Calculated properties

the reaction SiBrI2* → SiBrI* + I* on Sc/Si-terminated ScSi(010) (axes c < a < b) was studied in rev-vdW-DF2 (remark: further bonds break past the saddle), where its d(Si–I) at the transition state for the bond being cleaved equals 3.08 Å, its magnitude of the imaginary frequency at the transition state in the rigid-slab approximation equals 8 cm^-1, its net Bader charge of the adsorbate at the transition state equals -1.22 e and its zero-point energy correction to the forward activation energy equals 0.00 eV.